{"compound": "monoclinic Zn3Cs2S4", "space_group": "C2/c", "method": "HSE", "net magnetization [μ_B/atom]": 0.00}